Calculated properties

freestanding HfO2 membrane with (001) faces and 6 cation layers, derived from the tetragonal P42/nmc polymorph, planes indexed using lattice constants 3.6, 3.6, 5.2 Å, after adsorption of 2 NH3 on each face of the 25 Å² cell | HSE06 on r²SCAN+rVV10 geometries (remark: not checked against measurements; the bare film is only metastable; it may have no barrier to the lower form; sensitive to the arrangement of H; only metastable) | change in ionization potential relative to the bare film (from the bulk VBM, averaged over both surfaces): -3.76 eV
freestanding ZrO2 membrane with (101) faces and 5 cation layers, derived from the tetragonal P42/nmc polymorph, planes indexed using lattice constants 3.6, 3.6, 5.2 Å, after adsorption of 3 NH3 on each face of the 45 Å² cell | one-shot HSE06 on r²SCAN+rVV10 orbitals and geometries (remark: not checked against measurements; sensitive to the arrangement of H) | change in ionization potential relative to the bare film (from the bulk VBM, averaged over both surfaces): -2.44 eV
freestanding (011)-oriented Hf0.5Zr0.5O2 thin film 4 cation layers thick, cut from the ferroelectric orthorhombic Pca2_1 phase, polar c axis, layer-by-layer Hf/Zr ordering, coverage of 3 H2O on each face with 1 H⁺ relocated from the positive to the negative face, both per 37 Å² | one-shot HSE06 on r²SCAN+rVV10 orbitals and geometries (remark: not checked against measurements; the bare film is only metastable; some molecules are loosely bound and turn easily; sensitive to the arrangement of H) | change in ionization potential relative to the bare film (from the bulk VBM, averaged over both surfaces): 0.23 eV